DFT results

Q: What does ωB97M-V//ωB97X-D3(BJ) give for gaseous Ge(dmae)2 (name: bis(2-dimethylaminoethoxo)germanium) (remark: the ion is at best metastable)?
A: The proportion of Ge 4p character in the extra electron's orbital at the rearranged anion geometry is 86 %, the proportion of O 2p character in the extra electron's orbital at the rearranged anion geometry is 7 % and the ⟨r²⟩^(1/2) of the extra electron's orbital in the rearranged anion is 2.1 Å.